DFT results

Crystal & Case & Theory & Remark & Pair potential V(r) at r = 0.6 Å [eV] & Pair potential V(r) at r = 0.7 Å [eV] & Pair potential V(r) at r = 0.8 Å [eV] & Pair potential V(r) at r = 0.9 Å [eV] & Pair potential V(r) at r = 1 Å [eV] & Pair potential V(r) at r = 1.1 Å [eV] \\
\hline
pair of neutral Ar and In atoms in vacuum & lowest state found, referenced to the free atoms & scalar-relativistic ωB97M-V & not checked against measurements & 940.2 & 556.7 & 337.1 & 214.0 & 141.8 & 96.79 \\